DFT results

Formula; Symmetry; Method; Remark; Result
RhV2S4; C2/m; r2SCAN+rVV10; -; volume 15.8 Å³/atom
Mg6CdIn; P-6m2; DFT-r2SCAN; -; "shear modulus 21 GPa; Young's modulus 54 GPa"
ZrFe6Sn6 (10-11) surface; P6/mmm; DFT-r2SCAN; -; surface energy 1.06 J/m2
spinel sodium molybdate (100) surface; -; HSE06, as a correction to r2SCAN+rVV10; about 0.7 eV more on a face of like energy; "ionisation energy by HSE06 7.64 eV; electron affinity by HSE06 at the most stable face 1.64 eV"